Within vdW-DF3-opt2, hexagonal Zr2NiSbP (P63/mmc, hexagonal) is found to have an electronic density of states near the Fermi level (within about 0.2 eV) of 0.597 states/eV per atom.